First-principles data

Within r2SCAN on r2SCAN+rVV10 geometries, a surface Hf atom (bonded to 6 O, and to Br of the adsorbate; 1.5 Å below the adsorbate-free surface's top heavy atom; one of 2 alike) beside intact adsorbed SiBr4 on hydroxylated m-HfO<sub>2</sub>(-111) with terminal and bridging OH coverages of 2.3 and 2.3 nm⁻² (coverage = 0.76/nm2) (remark: partly dissociated, with a bond stretched by over 18%; at best metastable, as a reacted form is lower) is found to have a net Bader charge of the hafnium atom in the ground state of 2.65 e and a net Bader charge of the core-ionized hafnium atom, core-hole charge included of 2.76 e.